DFT results

With LDA, we obtain for a neutral Sn vacancy (site 1 of 2) in Sn3GeO8 (C222) (36-atom cell) a computed largest eigenvalue gap in the neighborhood of the Fermi level of 1.361 eV and a computed energy of the lowest unoccupied state relative to the highest occupied state of 0.000 eV. Calculations on a neutral Ru vacancy in Ru2NiB2 (P4/mbm) (40-atom cell, from the pure elements) with PBEsol yield a formation enthalpy of 1.67 eV. With r²SCAN, we obtain for the Se_S defect in monazite-type calcium sulfate (1/4 substitution) an energy of substitution of 3.55 eV. With r²SCAN, we obtain for Mo3Co (No. 223) a C44 of 86.79 GPa, a maximum spin magnetic moment on a single atom of 1.663 μB, a Poisson's ratio (Voigt–Reuss–Hill average) of 0.308, a longitudinal wave velocity of the polycrystalline aggregate of 6.374 km s⁻¹, a polycrystalline transverse sound velocity of 3.360 km s⁻¹ and a Debye temperature (elastic) of 458.6 K.